Crystal, Space group, System, Theory, Remark, Result
tetragonal Sc2As, P4/nmm, -, PBEsol, -, density of states within about 0.2 eV of the Fermi level 0.767 states/eV per atom; shear modulus (Hill average) 61.14 GPa; Young's modulus (Hill average) 150.0 GPa; elastic constant C11 155.0 GPa; elastic constant C12 55.93 GPa; elastic constant C13 47.43 GPa
orthorhombic Mo2WNb3 (001), Imma, 13.6 Å film, r2SCAN+SOC, -, density of states within about 0.2 eV of the Fermi level 0.822 states/eV per atom
SrPd2InSi, P4/nmm, -, HSE06, -, density of states within about 0.2 eV of the Fermi level 0.464 states/eV per atom
SrNiGa3, I4mm, "(100) surface, 10.7 Å film", PBEsol, doubtful, density of states within about 0.2 eV of the Fermi level 0.583 states/eV per atom
Sc4FeTe, C2/c, "(001) surface, 10.1 Å film", r2SCAN, -, density of states within about 0.2 eV of the Fermi level 0.929 states/eV per atom
Ti5Cr, Cmmm, "(100) surface, 6.7 Å film", PBEsol, -, density of states within about 0.2 eV of the Fermi level 1.749 states/eV per atom
orthorhombic PdNb2 (100), Fmmm, 5.4 Å film, r2SCAN, -, density of states within about 0.2 eV of the Fermi level 0.778 states/eV per atom
SrZn2Sn2, P21/m, "(100) surface, 4.7 Å film", PBEsol, -, density of states within about 0.2 eV of the Fermi level 0.436 states/eV per atom
tetragonal CoCr2B2 (101), P4/mbm, 7.8 Å film, HSE06, -, density of states within about 0.2 eV of the Fermi level 0.171 states/eV per atom; spin polarisation near the Fermi level -0.09 %; largest spin moment on one atom 3.349 μB
tetragonal Pt2FeTa, I4/mmm, -, PBEsol, -, density of states within about 0.2 eV of the Fermi level 0.620 states/eV per atom; mean Fermi velocity 3.562 10⁵ m/s; spin polarisation near the Fermi level -48.88 %; shear modulus (Hill average) 131.3 GPa; Young's modulus (Hill average) 337.9 GPa; elastic constant C11 356.1 GPa
hexagonal SnAgY (10-10), P6_3mc, 8.1 Å film, PBEsol, -, density of states within about 0.2 eV of the Fermi level 0.624 states/eV per atom
orthorhombic In5Au3Sb (010), Imm2, 7.0 Å film, r2SCAN, -, density of states within about 0.2 eV of the Fermi level 0.403 states/eV per atom
ZnSc3Mg, -, "film with its surfaces parallel to the (010) planes, about 10 Å thick ({001} on the underlying tetragonal axes)", PBEsol, -, density of states within about 0.2 eV of the Fermi level 1.354 states/eV per atom
orthorhombic Al3Ag4 (100), Immm, 4.6 Å film, r2SCAN, doubtful, density of states within about 0.2 eV of the Fermi level 0.456 states/eV per atom
rhombohedral ordered AlAs0.5Sb0.5, R-3m, -, r2SCAN, -, density of states within about 0.2 eV of the Fermi level 0.344 states/eV per atom; mean Fermi velocity 8.541 10⁵ m/s; shear modulus (Hill average) 37.80 GPa; Young's modulus (Hill average) 97.46 GPa; Poisson's ratio (Hill average) 0.289; longitudinal speed of sound in a polycrystal 5.042 km/s
Ir5Rh4, Immm, -, r2SCAN, -, density of states within about 0.2 eV of the Fermi level 1.019 states/eV per atom
orthorhombic Al2Fe3B2 (100), Cmmm, 4.3 Å film, HSE12, -, density of states within about 0.2 eV of the Fermi level 0.152 states/eV per atom; spin polarisation near the Fermi level 11.50 %; largest spin moment on one atom 3.296 μB
CaLaPd4Ga2, P-6m2, "(11-20) surface, 6.5 Å film", HSE06, doubtful, density of states within about 0.2 eV of the Fermi level 0.496 states/eV per atom
MgTi2Ga2, P4/mbm, "(100) surface, 6.9 Å film", r2SCAN, -, density of states within about 0.2 eV of the Fermi level 0.824 states/eV per atom
Sr2Sb2Te, -, "film with its surfaces parallel to the (101) planes, about 12 Å thick (on the ordered crystal's own axes), with Nb for the outermost Sb", LDA, -, density of states within about 0.2 eV of the Fermi level 1.292 states/eV per atom
trigonal Sn3Au3CuIn2, P3m1, -, r2SCAN, -, density of states within about 0.2 eV of the Fermi level 0.315 states/eV per atom
AlB2-type titanium diboride (10-11), P6/mmm, 12.1 Å film, MS0, -, density of states within about 0.2 eV of the Fermi level 0.221 states/eV per atom
monoclinic Al3Cu7 (100), C2/m, 12.8 Å film, r2SCAN, -, density of states within about 0.2 eV of the Fermi level 0.341 states/eV per atom
orthorhombic Zn3Tb (001), Pnma, 4.9 Å film, HSE06, -, density of states within about 0.2 eV of the Fermi level 0.494 states/eV per atom; spin polarisation near the Fermi level 13.28 %; largest spin moment on one atom 6.282 μB